Computed values

RuOF<sub>4</sub> adsorbed on the Ru(0001) surface precovered with 11.8 × 10^14 H atoms/cm², in-plane cell area 1.02 nm² / r2SCAN+rVV10//rev-vdW-DF2 (remark: the same calculation in rev-vdW-DF2 missed its lab check on clean surfaces) / adsorption energy (negative if bound): -3.66 eV / change in adsorption energy from the clean surface (positive if weaker): 1.74 eV
W(CO)<sub>6</sub> at the clean hexagonal La<sub>2</sub>O<sub>3</sub>(0001) surface, molecular adsorption, coverage 0.83 nm⁻² / r2SCAN+rVV10 (remark: not checked against measurements) / adsorption energy (negative if bound): -1.18 eV
one fluorine atom introduced into the amorphous WSi<sub>2</sub> structure, avg. over cells, lowest-energy site occupancy 1/2, equilibrium with F<sub>2</sub> (ideal gas) / DFT (r2SCAN) (remark: not checked against measurements; a cell of the glass isn't fully settled; a most stable site has a host atom moved to another place, and a lower one may have been missed; a learned potential made the glass) / log10 of the gas pressure in bar (25 °C): -86.8 / log10 of the gas pressure in bar (100 °C): -67.6 / log10 of the gas pressure in bar (400 °C): -33.8
intermetallic RuAl [Pm-3m, no. 221], Cd diffusing by the vacancy mechanism, occupying the Ru lattice site, associated with a missing Ru atom / RPBE on r2SCAN geometries (remark: the same calculation in r2SCAN missed its lab check; an upper bound) / activation energy of diffusion at a fixed vacancy concentration: 2.01 eV
perovskite cell of 8 BaTiO<sub>3</sub> units with co-substitution of 6 Ba by La and 6 Ti by Al, one quasi-random cell, stress-free, space group Ama2, pseudocubic axes a ≤ b ≤ c / r2SCAN+rVV10 (remark: not checked against measurements) / lattice constant a: 3.833 Å / lattice constant b: 3.838 Å / lattice constant c: 3.838 Å / volume per formula unit: 56.47 Å³ / mean bond angle at the anions that join octahedra: 172.8 degrees / largest deviation of a cell angle from 90°: 0.1 degrees
Au [Fm-3m, no. 225], La_Au at the (111) CTB / RPBE on rescaled r2SCAN geometries (VASP) (remark: not checked against measurements) / segregation energy (on the site nearest the fault plane, negative if bound): -0.066 eV
β-Si<sub>3</sub>N<sub>4</sub>(10-10) slab terminated by 4.5 NH<sub>2</sub> and 4.5 NH per square nanometer of surface, surface N atom (bonded to 2 H and Si, and to Hf of the adsorbate; donating an H bond to N; level with the adsorbate-free surface's top heavy atom; one of 2 alike) beside intact adsorbed Hf(NMe2)4, coverage 0.76 × 10¹⁴ cm⁻² / PBEsol ΔSCF on r2SCAN+rVV10 geometries (remark: its lab check passed, but had no case like this) / core-level N 1s binding energy (from the vacuum level of the adsorbate-free surface, calibrated to one measured line): 402.28 eV / core-level N 1s binding-energy shift (relative to the substrate's own line): 0.81 eV
non-crystalline Ga-Zn oxide of metal composition Ga:Zn = 1:1, Ga atom (bonded to 4 O; to 5 O without the defect; 2.09 Å from the defect) at an O vacancy (charge +2; the missing O was bonded to 2 Ga and 1 Zn; nearest metals Ga at 2.0 Å, Ga at 2.1 Å, Zn at 2.1 Å, Ga at 2.2 Å and Ga at 3.2 Å) / LAK on r2SCAN geometries (remark: such values missed their lab check; a learned potential made the glass; includes a lasting rearrangement of the glass) / quadrupole coupling C_Q of ⁷¹Ga: -16.7 MHz
Si dangling bond with two C back-bonds and one N back-bond near the nitridated SiO<sub>2</sub>/4H-SiC(11-20) interface, 0.6 Å into the 4H-SiC from interface 1, total charge 0, reaction: Si-H + NH3 → Si-NH2 + H2 / HISS + transition-state theory with a kT/h prefactor (remark: one path at one site in one model; the bonds that change differ from those named; not checked against measurements) / log10 of the zero-point-corrected forward rate per second (at 125 °C): 1.3 / log10 of the zero-point-corrected forward rate per second (at 400 °C): 6.3 / log10 of the zero-point-corrected reverse rate per second (at 125 °C): -9.3 / log10 of the zero-point-corrected reverse rate per second (at 400 °C): 0.0
GaN(10-10):NH<sub>2</sub>,H (one NH<sub>2</sub> per top Ga, one H per top N) + 4.1 HF nm⁻², surface area of 0.99 nm² per cell / r2SCAN+rVV10 (remark: from a provisional projection) / mean F-Ga ICOHP (added F bonded to 1 Ga): -5.91 eV / mean F-Ga bond order ICOBI (added F bonded to 1 Ga): 0.52
monoclinic ZrO2 [P21/c], Hf on Zr's site next to N on O's site, charge 0, spin 1/2, on the O site with 3 Zr at a mean 2.09 Å, about C1 symmetry / hybrid DFT (HSE06) (remark: this charge is never the stable one) / net spin on all the Hf atoms: 0.00 electrons / net spin on all the N atoms: 0.85 electrons / net spin on all the O atoms: 0.15 electrons / net spin on all the Zr atoms: 0.00 electrons
θ-Al<sub>2</sub>O<sub>3</sub>, V<sub>O</sub>–H<sub>i</sub> pair, charge 0, spin 1/2, on the O site with 3 Al at a mean 1.79 Å, about Cs symmetry, nucleus: O with 3 Al at 1.76 to 1.86 Å, 1.76 Å from the atom with the most spin, mean of 2 alike / PBEsol on HSE06 geometries (remark: this charge is never the stable one) / isotropic ¹⁷O hyperfine coupling a: -48.3 MHz / axial ¹⁷O hyperfine coupling b (A∥ = a + 2b): -5.17 MHz / quadrupole coupling eQVzz/h of ¹⁷O: 2.50 MHz / net spin on the atom (in its Voronoi cell): 0.041 electrons
monoclinic HfO<sub>2</sub>, S<sub>O</sub>–Ta<sub>Hf</sub> pair, charge -1, spin 1, on the O site with 3 Hf at a mean 2.08 Å, about C1 symmetry, nucleus: Hf with 6 O at 2.03 to 2.26 Å and 1 S at 2.53 Å, 3.49 Å from the atom with the most spin / DD-PBE0 on HSE06 geometries (remark: hardly checked against measurements for such a metal; the isotropic part lacks core polarization) / isotropic ¹⁷⁷Hf hyperfine coupling a: 16.8 MHz / axial ¹⁷⁷Hf hyperfine coupling b (A∥ = a + 2b): 0.45 MHz
hafnium zirconium oxide HfZrO<sub>4</sub> [Pc, no. 7], point defect Ti<sub>Hf</sub>, overall spin moment 1 μB when the defect charge is -1, 2 μB when it is -2 / HISS + one-dimensional multiphonon theory with HSE06 coupling (remark: such values missed their lab check badly, and real capture can be far faster) / direct multiphonon capture cross-section at 300 K (electron capture at charge -1): 6.5e-17 cm²
Mo(110) with half a monolayer of O adsorbed at three-fold hollows in a (2×1) pattern, C atom (bonded to O and Ru, and to 3 Mo of the surface; one of 2 alike) of intact adsorbed tricarbonyl(1,3-cyclohexadiene)ruthenium, coverage 0.89 × 10¹⁴ cm⁻² / PBEsol ΔSCF on r2SCAN+rVV10 geometries (remark: its lab check passed, but had no case like this; a bond of the surface opens) / core-level C 1s binding energy (from the Fermi level, calibrated to one measured line): 284.93 eV
missing arsenic atom near the interface of In<sub>0.5</sub>Al<sub>0.5</sub>As coherently grown on In<sub>0.5</sub>Ga<sub>0.5</sub>As(001), In<sub>0.5</sub>Al<sub>0.5</sub>As side of interface 2, d = 8.1 Å, NN = 2 Al + 2 In / hybrid DFT (HSE06) (remark: one site in one model; one charge is only metastable; includes a wider rearrangement of the stack; this method missed its lab check; includes rebonding) / vertical level above valence band of In0.5Ga0.5As (charge -2 to -1): 0.72 eV / relaxation energy after the vertical transition (charge -2 to -1): 0.58 eV / mass-weighted displacement ΔQ between the charge states (-1/-2): 13.6 amu^½ Å
amorphous In-Zn oxide (In:Zn = 1:3), O atom (neighbours Zn at 1.99 Å (which has 3 O), Zn at 2.06 Å (4 O), In at 2.12 Å (5 O), In at 2.19 Å (6 O); 2.0 Å from the defect) at an O vacancy (charge 0; the missing O was bonded to 3 In and 1 Zn; nearest metals In at 1.8 Å, In at 2.0 Å, Zn at 2.5 Å, In at 2.7 Å and In at 3.5 Å) / LAK with a full core hole on r2SCAN geometries (remark: such values missed their lab check; a learned potential made the glass; it may ionize in a larger cell) / shift of the onset of the O K-edge absorption (relative to the same atom without the defect): -0.31 eV / shift of the centroid of the O K-edge absorption (relative to the same atom without the defect): -0.53 eV
zinc-doped tetragonal ZrO<sub>2</sub> (space group P42/nmc) with Zn on 3.12% of its cation sites and compensating vacancies on 1.56% of its O sites, in-plane lattice fixed to the polar phase's (001) plane at 0% biaxial strain, most stable orientation of this phase, one Zr<sub>31</sub>ZnO<sub>63</sub> special quasirandom structure / HSE06 on r2SCAN+rVV10 geometries (remark: the same calculation in r2SCAN+rVV10 missed its lab check) / energy relative to the polar Pca21 film: 23.1 meV per formula unit
gas-phase dissociative ionization e⁻ + S(OiPr)2 → S(OiPr) + OiPr⁺ (rearranged) + 2 e⁻ / B2GP-PLYP-D3(BJ)//ωB97X-D3(BJ) (remark: not checked against measurements) / thermochemical threshold energy at 0 K: 8.31 eV
decomposition of Al(C<sub>2</sub>H<sub>5</sub>)Cl* to AlCl* + C<sub>2</sub>H<sub>5</sub>* on D0₂₃-structured (I4/mmm) ZrAl<sub>3</sub>(110) with Al termination / r2SCAN+rVV10//rev-vdW-DF2 (remark: this method puts whole depositions too far uphill) / reaction energy (each species adsorbed separately): 0.37 eV
HCN* dissociation to CH* + N* on the Ti<sub>5</sub>Si<sub>3</sub>(0001) surface exposing both Si and Ti / rev-vdW-DF2 (remark: the program warned about an electronic state) / C-N distance in the transition state (breaking bond): 2.23 Å / magnitude of the transition state's imaginary frequency (rigid slab): 201 cm-1 / net Bader charge on the adsorbate in the transition state: -2.40 e / zero-point correction to the forward barrier: -0.08 eV
F-transfer step from adsorbed PF<sub>2</sub> to the Rh(100) surface, PF<sub>2</sub>* → PF* + F* / harmonic transition-state theory on RPBE//rev-vdW-DF2 / log10 of the forward rate constant in s⁻¹ (200 °C): 7.8 / log10 of the forward rate constant in s⁻¹ (300 °C): 8.7 / log10 of the forward rate constant in s⁻¹ (400 °C): 9.3 / log10 of the backward rate constant in s⁻¹ (300 °C, per site at unit coverages): 4.1
aluminum-doped wurtzite Zn<sub>0.67</sub>Mg<sub>0.33</sub>O (8.33% of the cation sites) with 4.17% compensating cation vacancies, stress-free, one Zn<sub>26</sub>Mg<sub>16</sub>Al<sub>4</sub>O<sub>48</sub> SQS, homogeneous ferroelectric reversal along the path through the layered-hexagonal nonpolar reference / DFT (LDA) (remark: not checked against measurements) / switching barrier: 30.1 meV per formula unit / energy of the reversed state relative to the start, with the dopants left in place: 16.1 meV per formula unit
clean Ge(100)-p(2×2) with buckled dimers, surface Ge atom (bonded to 3 Ge, and to Se of the adsorbate; 0.4 Å below the adsorbate-free surface's top heavy atom) beside reacted H2Se (split into HSe (on Ge) and H (on Ge)), coverage 0.78 × 10¹⁴ cm⁻² / r2SCAN+rVV10 (remark: other products may be lower) / shortest bond length Ge-Ge: 2.46 Å / longest bond length Ge-Ge: 2.59 Å / bond length Ge-Se (to the adsorbate): 2.39 Å
Rh in place of one Co atom 1.9 Å below the Co/Si-terminated CoSi2(110) surface / rev-vdW-DF2 (remark: this method missed its lab check on pure metals) / substitution energy (Rh taken from solid Rh, Co returned to ferromagnetic solid Co): 0.12 eV / segregation energy (from the like site 3.8 Å deep, negative if this site is favored): 0.07 eV
amorphous In-Ga oxide (In:Ga = 1:5), Ga atom (bonded to 4 O; 3.87 Å from the defect) at an O vacancy holding two H (charge 0; as two H on metals; the missing O was bonded to 3 Ga; nearest metals Ga at 1.9 Å, Ga at 2.0 Å, Ga at 2.1 Å, Ga at 3.7 Å and Ga at 3.9 Å) / DFT (r2SCAN) (remark: such values missed their lab check; a learned potential made the glass) / quadrupole coupling C_Q of ⁷¹Ga: 23.9 MHz / field-gradient asymmetry η: 0.40
O<sub>2</sub> on the InP(100) 2×2 reconstruction, P-dimer terminated, one H per dimer, molecular adsorption, coverage 0.72 nm⁻² / r2SCAN+rVV10 (remark: a bond of the surface opens) / shortest bond from adsorbate O to surface In: 2.24 Å / shortest bond from adsorbate O to surface P: 1.66 Å / largest change in O-O bond length on adsorption: 0.300 Å
Ni2Al3 [P-3m1], Ca on Al's site, the lowest of the inequivalent sites / PBEsol on r2SCAN geometries (remark: not checked against measurements) / solution energy (against bulk Ca and bulk Al): 2.38 eV
rutile SnO2 [P42/mnm], interstitial O, net spin 1 μB at charge +1 and 0 μB at charge 0 / HISS (remark: this method missed its lab check) / transition level above valence band (+1/0): 1.54 eV / transition level below conduction band (+1/0): 2.51 eV
amorphous In-Ga-Zn oxide (In:Ga:Zn = 1:1:4), O atom (neighbours Ga at 1.85 Å (which has 4 O), Zn at 1.97 Å (3 O), In at 2.10 Å (5 O); 2.73 Å from the defect) at an O vacancy holding one H (charge +1; as H on metal; the missing O was bonded to 1 In and 2 Zn; nearest metals Zn at 1.7 Å, Zn at 1.7 Å, Zn at 2.8 Å, In at 3.0 Å and In at 3.3 Å) / DFT (r2SCAN) (remark: such values missed their lab check; a learned potential made the glass; includes a lasting rearrangement of the glass) / quadrupole coupling C_Q of ¹⁷O: 4.26 MHz / field-gradient asymmetry η: 0.81
indium nitride InN, point defect O<sub>i</sub>, charge state +1, 1 unpaired electron, free-carrier scattering neglected, defect concentration 1 × 10²⁰ cm⁻³ / r2SCAN + T-matrix and Boltzmann transport (remark: this method missed its lab check on dopants that give free carriers; the defect's scattering is probably a little low; leaves out scattering by the defect's spin or reorientation; rough, as an atom is too loosely held to be harmonic) / lattice thermal conductivity at 300 K (perpendicular to c): 54.4 W/(m K) / lattice thermal conductivity at 300 K (along c): 57.1 W/(m K)
protolytic elimination of HCl from Mo(OH)<sub>3</sub>Cl<sub>2</sub> + H<sub>2</sub>O to form Mo(OH)<sub>4</sub>Cl in the gas phase / transition-state theory with Eckart tunneling on PW6B95-D3(BJ)//ωB97X-D3(BJ) (remark: the same calculation in ωB97M-V missed its lab check on rates) / log10 of the rate constant in cm³ molecule⁻¹ s⁻¹ (100 °C, high-pressure limit): -17.2 / log10 of the rate constant in cm³ molecule⁻¹ s⁻¹ (200 °C, high-pressure limit): -16.5 / log10 of the rate constant in cm³ molecule⁻¹ s⁻¹ (300 °C, high-pressure limit): -16.0 / log10 of the rate constant in cm³ molecule⁻¹ s⁻¹ (400 °C, high-pressure limit): -15.6